HSE06 gives Ti2Ir3CuSi4 (space group P-4m2) a min. optical phonon freq. at Γ (imag. as negative) of 57.75 cm-1.